Simulation summary

cubic La2O3 in Ia-3, B on O's site by G0W0@r2SCAN + r2SCAN relaxation energies (remark: r2SCAN misplaces the host's 4f levels; a charge may not be stable; the host's gap may be too narrow; the carriers probably lie mostly on the host's atoms; not converged with the cell's size; not checked against measurements) -> transition level above valence band (+3/+2) 3.60 eV
surface reaction NH3_ads + Cl_ads → NH2_ads + HCl_ads on Si-terminated Mo5Si3(110) by rev-vdW-DF2 (remark: this method missed its lab check) -> activation barrier from the separately adsorbed reactants 1.56 eV
β-Ga2O3 in C2/m, C on O's site next to C on O's site, charge +1, spin 1/2, on the O site with 3 Ga at a mean 1.91 Å and the O site with 3 Ga at a mean 1.91 Å, about Ci symmetry, nucleus: O with 3 Ga at 1.83 to 1.95 Å, 2.72 Å from the atom with the most spin, mean of 2 alike by HSE06 -> principal ¹⁷O hyperfine value (smallest in size) -3.60 MHz, principal ¹⁷O hyperfine value (middle in size) -3.95 MHz, principal ¹⁷O hyperfine value (largest in size) -13.2 MHz, core-polarization part of the isotropic ¹⁷O hyperfine coupling 2.45 MHz
monoclinic zirconia in P21/c, chlorine–silicon defect pair (Cl_O–Si_Zr), charge 0, spin 1/2, on the O site with 3 Zr at a mean 2.09 Å, about C1 symmetry, nucleus: Zr with 7 O at 2.05 to 2.32 Å, 5.65 Å from the atom with the most spin by HSE06 (remark: hardly checked against measurements for such a metal; this charge is never the stable one; much of the isotropic part may be the PAW potential's error; the isotropic part is numerically unsure by about 3 MHz; the orbital term is left out, and may be large; the isotropic part lacks core polarization) -> isotropic ⁹¹Zr hyperfine coupling a -6.59 MHz
CO on Si-terminated HfSi(210) (b < c < a setting) by RPBE//rev-vdW-DF2 (remark: the same calculation in rev-vdW-DF2 missed its lab check on binding energies) -> harmonic free energy of adsorption at 10 Pa (200 °C) 0.37 eV, harmonic free energy of adsorption at 10 Pa (300 °C) 0.62 eV, harmonic free energy of adsorption at 10 Pa (400 °C) 0.86 eV
Si3Ge (P-4m2) with Sb on 0.521% of the Si sites (1.9×10²⁰ cm⁻³), ordered alloy, periodic array of neutral dopants, site beside 2 Si and 2 Ge, at the undoped r2SCAN lattice, site symmetry mm2 by r2SCAN (remark: not checked against measurements; another form is close in energy, and other methods may prefer it) -> change from spin-orbit coupling in the Fermi level's depth in the band (undoped host with as many electrons in rigid bands) 0.000 eV
product complex of the gas-phase protolysis Rh(EtCp)(CO)2 + N2H4 → Rh(NH2NH)(CO)2 + EtCpH, singlet; EtCpH: 1-ethylcyclopentadiene by ωB97X-D3(BJ) -> entropy at 298 K and 1 bar relative to the separated reactants -153.7 J/(mol K), total Hirshfeld charge on the first reactant's atoms 0.01 e
otherwise H-covered Ge(110), band of the bend of GeH bonded to three Ge (4 modes per cell) at the reacting site after the step B2H6(g) → BH3* + BH3(g) (at two bonded surface atoms (bare Ge and bare Ge)), 1.4 nm² cell by PBEsol (remark: not checked against measurements; the product may have lower forms) -> infrared intensity (per cell, field normal to the surface) 1.4 km/mol
α-TeO2 in P41212, interstitial Pd by G0W0@r2SCAN + r2SCAN relaxation energies (remark: a lower state may be missing; less sure for a partly filled d or f shell; an unsure finite-size correction; a charge may not be stable; the host's gap may be too narrow; not converged with the cell's size; not checked against measurements) -> transition level above valence band (+4/+3) 0.49 eV, transition level above valence band (+3/+2) 0.27 eV
ZrF4 (amorphous), ligand transfer F* + Hhfac → hfac* + HF, which hands hfac to a top Zr atom (originally bonded to 6 F), cell area 1.39 nm² by ωB97M-V//r2SCAN+rVV10 (remark: not checked against measurements; one site of one small amorphous model; other bonds change too) -> reaction energy (from the separated reactants to the separated products) -0.02 eV, desorption energy of the gaseous product 0.71 eV
amorphous Ga-Zn oxide (Ga:Zn = 1:5), Zn atom (bonded to 4 O; 3.96 Å from the defect) at interstitial H (charge -1; as H on metal; nearest metals Zn at 1.6 Å, Zn at 1.7 Å, Zn at 2.5 Å, Zn at 3.0 Å and Ga at 3.0 Å) by r2SCAN (remark: such values missed their lab check; a learned potential made the glass; usually not the lowest form at this charge; includes a lasting rearrangement of the glass) -> quadrupole coupling C_Q of ⁶⁷Zn 36.9 MHz, field-gradient asymmetry η 0.34
amorphous indium zinc oxide with an atomic In:Zn ratio of 1:1, O atom (bonded to 2 In and 2 Zn at 1.96 to 2.28 Å), quenched, defect-free, sample ID 7 by LAK on r2SCAN geometries (remark: such values missed their lab check; a learned potential made the glass) -> quadrupole coupling C_Q of ¹⁷O 1.51 MHz
β-Si3N4 in P63/m, Ag on Si's site, charge 0, spin 3/2, about Cs symmetry, nucleus: Ag with 4 N at 1.97 to 2.05 Å, part of the defect, 1.97 Å from the atom with the most spin by DD-PBE0 on HSE06 geometries (remark: transition-metal guests' couplings missed their lab check; the orbital term is left out, and may be large) -> axial ¹⁰⁷Ag hyperfine coupling b (A∥ = a + 2b) -6.21 MHz
reaction of aqueous H2F3⁻ with the arsenic-doped oxide model cluster Si(OH)3-OAs(OH)2 that breaks the Si–O bond, associative attack at 1 molar etchant, with 3 more water molecules included explicitly by ωB97M-V/SMD//B3LYP-D4 (remark: this method missed its lab check) -> gas-phase electronic part of the Gibbs energy barrier at 25 °C -122.5 kJ/mol, continuum solvation part of the Gibbs energy barrier at 25 °C 102.2 kJ/mol, zero-point part of the Gibbs energy barrier at 25 °C 10.8 kJ/mol, thermal enthalpy part of the Gibbs energy barrier at 25 °C -3.9 kJ/mol, entropic (-TΔS) part of the Gibbs energy barrier at 25 °C 64.8 kJ/mol
H-decorated V_Ga near the Al2SiO5/GaN(0001) interface, 3.5 Å into the GaN from its (0001) gallium-face interface with Al2SiO5 (interface 1) by HSE06 (remark: one site in one model; the defect moves or rebonds away from this site; includes a wider rearrangement of the stack; an unsure charge correction; not checked against measurements) -> passivation reaction energy (negative if exothermic) exchanging atoms with H2 molecules (Fermi level at mid-gap of GaN) -1.66 eV
amorphous In-Ga-Zn oxide (In:Ga:Zn = 1:3:6), O atom (bonded to 1 In, 1 Ga and 2 Zn; 3.62 Å from the defect) at interstitial H (charge +1; as a hydroxyl; nearest metals Ga at 2.4 Å, Ga at 2.5 Å, Zn at 2.6 Å, Zn at 2.7 Å and Ga at 2.9 Å) by LAK on r2SCAN geometries (remark: such values missed their lab check; a learned potential made the glass) -> quadrupole coupling C_Q of ¹⁷O 2.78 MHz
gas-phase dissociation RuH(iPr-amd)(CO)2 → RuH(iPr-amd)(CO) + CO, iPr-amd: N,N'-diisopropylacetamidinato by B2GP-PLYP-D3(BJ)//ωB97X-D3(BJ) (remark: not checked against measurements) -> bond dissociation energy at 0 K 2.48 eV
cadmium-doped wurtzite ZnO (8.33% of cation sites), (0001) film biaxially strained by -1%, one Zn44Cd4O48 SQS, P reversal in 48 f.u., lowest path found, path unconstrained by LDA (remark: not checked against measurements) -> switching barrier 67.4 meV per formula unit
the aqueous conversion of [Cu(NH3)5(H2O)]³⁺ (octahedral, triplet) to [Cu(NH3)5(H2O)]³⁺ (octahedral, singlet) by PBE0-D3(BJ)/SMD//B3LYP-D4 with no outer waters (remark: not checked against measurements) -> standard Gibbs energy change at 25 °C 11.6 kJ/mol
the gas-phase dissociative electron attachment e⁻ + BCl2(dmp) → BCl(dmp)⁻ (as loosely held pieces) + Cl, dmp: 3-dimethylaminopropyl by CCSD(T)//ωB97X-D3(BJ) (remark: not checked against measurements) -> thermochemical threshold energy at 0 K 5.35 eV
wurtzite GaN in P63mc, In on Ga's site next to Mn on Ga's site, charge +1, spin 3/2, about C1 symmetry, nucleus: Mn with 4 N at 1.86 to 1.93 Å, part of the defect and with the most spin by PBEsol on HSE06 geometries (remark: not checked against measurements) -> quadrupole coupling eQVzz/h of ⁵⁵Mn -38.5 MHz
tantalum in Im-3m, substitutional phosphorus impurity by PBEsol (remark: this method missed its lab check) -> isotropic principal value of the elastic dipole (positive if it expands the crystal) -7.2 eV
2H-aluminum nitride, scandium–vacancy defect pair (Sc_Al–V_Al), charge -2, spin 1/2, about C1 symmetry, nucleus: Al with 4 N at 1.87 to 1.90 Å, 1.87 Å from the atom with the most spin, the higher in isotropic coupling's size of 2 such by HSE06 (remark: the isotropic part lacks core polarization) -> principal ²⁷Al hyperfine value (smallest in size) -27.0 MHz, principal ²⁷Al hyperfine value (middle in size) -30.4 MHz, principal ²⁷Al hyperfine value (largest in size) -31.0 MHz
tungsten in Im-3m, chromium replacing tungsten at the pure edge (1/2)⟨111⟩ dislocation, b = 1/2⟨111⟩, ξ ∥ ⟨112⟩, (110) glide plane, defect repeated periodically every 7.7 Å along the line by PBEsol -> distance of its best site from the core's centre 1.0 Å